Calculated properties

gallium vacancy near the heterointerface of pseudomorphic Al0.5Ga0.5N grown on GaN(0001), 4.1 Å into the Al0.5Ga0.5N from interface 1, the Ga face, (0001), of GaN against Al0.5Ga0.5N, at a site bonded to 4 N, Fermi level at the VBM of GaN, against α-Ga; DFT (r2SCAN) (remark: one site in one model; the defect moves or rebonds away from this site; not checked against measurements); ΔH_f (q = +3): 7.67 eV; ΔH_f (q = +2): 8.07 eV
SiHBr2* on tetragonal MoSi2(110) (Mo/Si termination); rev-vdW-DF2 (remark: this method missed its lab check; some starts fell apart, so it may be short-lived); E_form (ref. HBr(g), SiH4(g), H2(g)): -3.50 eV
N substituting for O near the a-Al2O3/a-InGaZn4O7 interface, 0.0 Å into the amorphous Al2O3 from interface 1, at a site bonded to 2 Al + 2 Zn, Fermi level at the VBM of amorphous InGaZn4O7, against N2 molecules and O2 molecules; DFT (r2SCAN) (remark: one site in one model; not checked against measurements); ΔH_f (q = 0): 5.05 eV; ΔH_f (q = -1): 5.64 eV
C2H5* on Ru(0001) at an acac precoverage of 2.5 nm⁻², 1.59 nm² cell, acac: acetylacetonate; r²SCAN+rVV10//rev-vdW-DF2 (remark: the same calculation in rev-vdW-DF2 missed its lab check on clean surfaces); formation energy referenced to gas-phase CH4 and H2: 1.32 eV